Formula; Space group; System; Method; Result
ZnGa2SnP4; I-42m; -; HSE06 with spin-orbit coupling where it matters, at 300 K; HSE06 electron DOS mass 0.99 m0
PtSiS; P213, #198; -; HSE06 with spin-orbit coupling where it matters, at 300 K; HSE06 electron DOS mass 6.22 m0
PbSe3; P-421m, #113; -; HSE06 with spin-orbit coupling where it matters, at 300 K; HSE06 electron DOS mass 0.17 m0
Sn6I5Cl7; Pmn21, #31; carriers: electrons; HSE06 with spin-orbit coupling where it matters, at 300 K; HSE06 electron DOS mass 1.50 m0
LiSbSe2; Fd-3m, #227; carriers: both; HSE06 with spin-orbit coupling where it matters, at 300 K; "HSE06 electron DOS mass 1.53 m0; hole density-of-states effective mass (HSE06) 6.19 m0"
Pb2CdS3; P-3m1, #164; carriers: both; HSE06 with spin-orbit coupling where it matters, at 300 K; "HSE06 electron DOS mass 0.80 m0; hole density-of-states effective mass (HSE06) 0.43 m0"
lead selenide; I41/amd, #141; -; HSE06 with spin-orbit coupling where it matters, at 300 K; HSE06 electron DOS mass 0.45 m0
ordered Ga0.5Al0.5GeSi2Te; P3m1, #156; -; HSE06 with spin-orbit coupling where it matters, at 300 K; HSE06 electron DOS mass 1.46 m0
thorium(IV) nitride; I-43d, #220; -; HSE06 with spin-orbit coupling where it matters, at 300 K; HSE06 electron DOS mass 0.99 m0
YIn11N12; Cmc21, #36; -; HSE06 with spin-orbit coupling where it matters, at 300 K; HSE06 electron DOS mass 0.12 m0
Ag3HgVO4; P1, #1; carriers: electrons; HSE06 with spin-orbit coupling where it matters, at 300 K; HSE06 electron DOS mass 0.94 m0
PbZnF6; R-3, #148; -; hybrid DFT (HSE06); "HSE06 electron DOS mass 0.65 m0; Nv*K* (electrons, HSE06) 1; HSE06 conduction-band effective mass in the light-mass direction 0.60 m0; me* (HSE06, heaviest direction) 0.70 m0; assured n-type complexity factor calculated with the HSE06 hybrid functional 1; assured electron DOS mass mde calculated with the HSE06 hybrid functional 0.65 m0"